DFT results

cubic Cu [Fm-3m], unsupported 1.24-nm-thick nanosheet with (111) faces, made, 6 monolayers by r2SCAN meta-GGA (remark: not checked against measurements) => E − E_bulk per atom at 0 K 0.177 eV/atom, excess energy per unit nominal surface area at 0 K 1.54 J/m²
Ta [Im-3m], free-standing 1.52 nm diameter [100] nanowire, 33 atoms per repeat by r2SCAN meta-GGA (remark: not checked against measurements) => E − E_bulk per atom at 0 K 0.807 eV/atom, excess energy per unit nominal surface area at 0 K 2.71 J/m²
cubic Ag [Fm-3m], free-standing [111] nanowire (d = 0.77 nm), 19 atoms per period by r2SCAN meta-GGA (remark: not checked against measurements) => E − E_bulk per atom at 0 K 0.649 eV/atom, excess energy per unit nominal surface area at 0 K 1.15 J/m²
tetragonal WSi2 [I4/mmm], unsupported 2.97-nm-thick nanosheet with (101) faces, made, slab of 30 atomic layers cleaved to leave Si 0.99 Å above the underlying W plane on each face by RPBE on rescaled r2SCAN geometries (remark: not checked against measurements) => E − E_bulk per atom at 0 K 0.112 eV/atom, excess energy per unit nominal surface area at 0 K 1.95 J/m²